Simulation summary

Fe2NiB in Pnma, (010) surface by DFT-r2SCAN -> surface energy 2.6 J/m2
RhZn6 in Cmmm by r2SCAN, from the optical spectrum -> plasma energy of the free electrons 5.63 eV
O4V2Zr in Cmmm by r2SCAN+U -> bulk modulus 110 GPa
Mg4STe3 in Pmm2 by r2SCAN+rVV10 -> lattice thermal conductivity in its best direction at 300 K by the Boltzmann equation in r2SCAN 9.53 W/(m K), rise in the lattice thermal conductivity in r2SCAN with dispersion forces at 300 K with one isotope of each element 4.5 %
BeTe4Zn3 in P-43m, temperature: 900, carriers: electrons, doping: 19 by r2SCAN's bands with HSE06's correction to the gap (with spin-orbit coupling) -> computed band gap with spin-orbit coupling 2.51 eV
CGaHf3 in Cmcm, (0 1 0) surface by DFT-r2SCAN -> surface energy 2.2 J/m2
CdI2-type manganese(IV) oxide by r2SCAN+U -> bulk modulus 59 GPa [experimental value: MnO2 (pyrolusite, P42/mnm): bulk modulus 260 GPa (isothermal)]
Ge2SeS in P-1 by Boltzmann equation in r2SCAN+rVV10 -> share of the lattice thermal conductivity that is tunnelling between modes at 300 K by the Boltzmann equation in r2SCAN 3.52 %, ratio of the best direction's lattice thermal conductivity to the worst's at 300 K by the Boltzmann equation in r2SCAN 4.77, lattice thermal conductivity in its worst direction at 300 K by the Boltzmann equation in r2SCAN 1.43 W/(m K), mean width of the phonons, as a share of their frequency, at 300 K by the Boltzmann equation in r2SCAN 1.10 %, mean lattice thermal conductivity at 300 K by the Boltzmann equation in r2SCAN 3.89 W/(m K)
Zn2Sn2AsP3 in C2, (20-1) surface by DFT-r2SCAN -> surface energy 0.8 J/m2
Fe5O16P4 in P-1 by DFT-r2SCAN -> bulk modulus 92 GPa
Cu2S3Si in Cmc2_1 by Boltzmann equation in r2SCAN -> share of the lattice thermal conductivity that is tunnelling between modes at 300 K by the Boltzmann equation in r2SCAN 1.90 %, ratio of the best direction's lattice thermal conductivity to the worst's at 300 K by the Boltzmann equation in r2SCAN 1.12, lattice thermal conductivity in its worst direction at 300 K by the Boltzmann equation in r2SCAN 5.76 W/(m K), mean width of the phonons, as a share of their frequency, at 300 K by the Boltzmann equation in r2SCAN 2.98 %, mean lattice thermal conductivity at 300 K by the Boltzmann equation in r2SCAN 6.01 W/(m K) [experimental value: thermal conductivity 2.3 W/(m K) (high-temperature allotrope, polycrystal, 298 K)]
Ba2In5Zn3 in Ibam, (3 2 1) surface by DFT-r2SCAN -> work function 3.6 eV
Cu2O7Pr4 in C2/m by BSE on r2SCAN -> linear dichroism of the O K edge 3.19 Mb, depth of the O K edge's first peak under the conduction band by the Bethe-Salpeter equation 0.1 eV
FO2W in C2/c by r2SCAN+U -> density 6.59 g/cm³, energy above competing phases 60 meV/atom
In4S2Se3 in C2/m, element: In by a learned potential, harmonic, on a structure that the potential relaxed and DFT didn't -> lowest optical phonon at Γ (negative if imaginary) by a learned potential 57 cm⁻¹, highest phonon at Γ without the LO shift by a learned potential 259 cm⁻¹, lowest phonon among the waves that double the cell (negative if imaginary) by a learned potential 26 cm⁻¹, most imaginary phonon (negative, or 0 if there is none) by a learned potential 0 cm⁻¹, top of the phonon spectrum by a learned potential 263 cm⁻¹, mean phonon frequency by a learned potential 133 cm⁻¹
PbAuO2 in P-1 by DFT-r2SCAN -> formation energy -0.7 eV/atom